First-principles data

According to LDA, SbBP2 [P-3m1] has an electronic density of states near the Fermi level (within about 0.2 eV) of 0.265 states/eV per atom.